Computed values

We ran GGA-PBE on ordered Hf0.5Ti0.5N (010) [Pmmn] (film thickness 4.4 Å) and found that its avg. NN distance r_NN is 2.138 Å, its geometric slab thickness excluding atomic radii is 2.419 Å and its shortest nearest-neighbor distance is 2.124 Å.
When a nanosheet of Ta3S5Te [Cm] (1L nanosheet) is calculated with PBE+D3(BJ), the avg. NN distance r_NN is 2.471 Å, the thickness between the outermost atoms is 3.514 Å, the unit-cell edge length a is 3.337 Å and the lattice parameter b is 18.02 Å.
We ran GGA-PBE on ordered GeS0.5Te0.5 (010) [Cm] (film thickness 8.1 Å) and found that its avg. NN distance r_NN is 2.527 Å, its geometric slab thickness excluding atomic radii is 6.377 Å and its shortest nearest-neighbor distance is 2.386 Å.
We ran GGA-PBEsol on alpha-elemental iron (001) (film thickness 7.2 Å) and found that its avg. NN distance r_NN is 2.411 Å, its geometric slab thickness excluding atomic radii is 5.602 Å and its shortest nearest-neighbor distance is 2.404 Å.
When PtCuSn2 (11-20) [P-3m1] (film thickness 8.2 Å) is calculated with GGA-PBEsol, the avg. NN distance r_NN is 2.632 Å, the geometric slab thickness excluding atomic radii is 6.130 Å and the shortest nearest-neighbor distance is 2.614 Å.
When 4H-copper (0001) [P63/mmc] (film thickness 14.5 Å) is calculated with GGA-PBEsol, the avg. NN distance r_NN is 2.510 Å, the geometric slab thickness excluding atomic radii is 12.31 Å and the shortest nearest-neighbor distance is 2.504 Å.
When the (001) surface of C54 TiSi2 [Fddd] (10.6 Å film) is calculated with GGA-PBEsol, the avg. NN distance r_NN is 2.518 Å, the geometric slab thickness excluding atomic radii is 8.543 Å and the shortest nearest-neighbor distance is 2.496 Å.
We ran GGA-PBE on ordered Mg0.5Zn0.5O (11-20) [P-6m2] (film thickness 5.3 Å) and found that its avg. NN distance r_NN is 1.979 Å, its geometric slab thickness excluding atomic radii is 3.632 Å and its shortest nearest-neighbor distance is 1.961 Å.